{"compound": "bare (-111) surface of monoclinic HfO2", "system": "etch step *HfCl + HCl(g) → *HfCl-Cl + H (on 1 O), where Cl is shared with Hf (HCl splitting its H-Cl bond; once the site has reacted with 1 HCl), 1.31 nm² cell", "method": "r2SCAN+rVV10", "zero-point vibrational energy correction to the adsorption energy before reaction [eV]": 0.03}
{"compound": "Co cluster (n = 5) deposited on α-cristobalite SiO2(101) with 4.9 Q³ (single) silanols per nm²", "system": "unreacted with the surface", "method": "rev-vdW-DF2", "remark": "the same calculation in r2SCAN+rVV10 missed its lab check; may include a change of the surface itself; rests on an intact structure that is metastable against reacting with the surface; the flat form isn't level", "E(heaped or upright) − E(flat-lying) [eV]": -0.99}